Simulation summary

compound; space group; functional; result
hafnium tantalum carbide HfTa₅C₆; P3̄m1, trigonal; r2SCAN; theoretical band gap 0.0 eV
CsCdBi; P4/nmm; PBEsol; volume 38 Å³ per atom
niobium tungsten vanadium carbide Nb₂W₂VC₅; P3m1, trigonal; PET-OMat-S (machine-learned potential); "elastic constant C44 115.0 GPa; Poisson's ratio (Hill average) 0.282; longitudinal speed of sound in a polycrystal 7.160 km/s; transverse speed of sound in a polycrystal 3.947 km/s; elastic Debye temperature 593.1 K"
BaSr₂H₃O₃Br₃; R3, rhombohedral; MACE-MPA-0 (machine-learned potential); "shear modulus (Hill average) 9.71 GPa; Young's modulus (Hill average) 26.34 GPa; highest zone-centre vibration of the computed cell 3586 cm⁻¹; energy of mixing from SrHOBr and BaHOBr in the P3m1 structure -2.986 meV/atom; Poisson's ratio (Hill average) 0.357; longitudinal speed of sound in a polycrystal 3.338 km/s"